{"compound": "low-density non-crystalline InGaZnO4 (mass density 4.75 g/cm³)", "system": "O atom (neighbours In at 2.07 Å (which has 5 O), In at 2.12 Å (5 O), In at 2.16 Å (5 O)), defect-free, quenched sample 8, 1 eV broadening, energy scale calibrated to ZnO's measured peak", "method": "r2SCAN with a full core hole", "remark": "such values missed their lab check; a learned potential made the glass", "onset of the O K-edge absorption (where the cross-section reaches 0.25 Mb) [eV]": 531.35, "centroid of the O K-edge absorption (over 528 to 548 eV) [eV]": 538.16, "peak energy of the O K-edge absorption (1st of 3 peaks) [eV]": 532.8, "peak energy of the O K-edge absorption (2nd of 3 peaks) [eV]": 535.6, "peak energy of the O K-edge absorption (3rd of 3 peaks) [eV]": 538.7}